{"compound": "AgCd2InS4", "space_group": "Pmn21", "system": "temperature: 300", "method": "HSE06", "lattice thermal conductivity along c at 300 K by the Boltzmann equation in HSE06 [W/(m K)]": 3.60}
{"compound": "zinc-blende ZnSe", "space_group": "F-43m", "experiment": "band gap = 2.67 eV (cubic, 300 K)", "method": "HSE06", "computed band gap [eV]": 2.3}
{"compound": "Mg3Ir2P2(131) surface", "space_group": "Cmcm, no. 63", "method": "r²SCAN", "surface energy [J/m²]": 1.2}
{"compound": "Li2TiV2O6", "space_group": "C2/m, no. 12", "method": "r²SCANh", "computed band gap [eV]": 1.9}